{"formula": "C3H5N3O4S", "sg": "P-1", "xc": "r2SCAN + SOC", "r2SCAN band gap with spin-orbit coupling [eV]": 4.99}
{"formula": "C10H12BrNO4", "sg": "P-1", "xc": "r2SCAN + SOC", "r2SCAN band gap with spin-orbit coupling [eV]": 3.04}
{"formula": "Li3Y3ZrO8", "sg": "C222", "xc": "r2SCAN + SOC", "r2SCAN band gap with spin-orbit coupling [eV]": 4.90}
{"formula": "Y2UO6", "sg": "Immm", "xc": "r2SCAN + SOC", "r2SCAN band gap with spin-orbit coupling [eV]": 1.82}
{"formula": "Ba2AuP", "sg": "R3m", "xc": "r2SCAN + SOC", "r2SCAN band gap with spin-orbit coupling [eV]": 0.87}
{"formula": "CaAuO2", "sg": "C2/m", "xc": "r2SCAN + SOC", "r2SCAN band gap with spin-orbit coupling [eV]": 1.55}
{"formula": "C8H6Cl2HgN4", "sg": "P2/c", "xc": "r2SCAN + SOC", "r2SCAN band gap with spin-orbit coupling [eV]": 2.73}
{"formula": "Rb3TeF", "sg": "Pm-3m", "xc": "r2SCAN + SOC", "r2SCAN band gap with spin-orbit coupling [eV]": 2.70}
{"formula": "triclinic RbNbO3", "xc": "r2SCAN + SOC", "r2SCAN band gap with spin-orbit coupling [eV]": 4.00}
{"formula": "C16H14IN3O2", "sg": "P1", "xc": "r2SCAN + SOC", "r2SCAN band gap with spin-orbit coupling [eV]": 3.18}
{"formula": "Cd3Sc2Ge3O12", "sg": "Ia-3d", "xc": "r2SCAN + SOC", "r2SCAN band gap with spin-orbit coupling [eV]": 3.12}
{"formula": "NaLiV2O6", "sg": "C2/c", "xc": "r2SCAN + SOC", "r2SCAN band gap with spin-orbit coupling [eV]": 3.52}
{"formula": "YAgS2", "sg": "P2/m", "xc": "r2SCAN + SOC", "r2SCAN band gap with spin-orbit coupling [eV]": 2.35}
{"formula": "C4H10N10O8P2Zn3", "sg": "C2/c", "xc": "r2SCAN + SOC", "r2SCAN band gap with spin-orbit coupling [eV]": 4.49}
{"formula": "Rb2Ag(BF4)F2", "sg": "P1", "xc": "r2SCAN + SOC", "r2SCAN band gap with spin-orbit coupling [eV]": 3.67}
{"formula": "ordered Sr0.5Ca0.5Te2", "sg": "P4/nbm", "xc": "r2SCAN + SOC", "r2SCAN band gap with spin-orbit coupling [eV]": 0.37}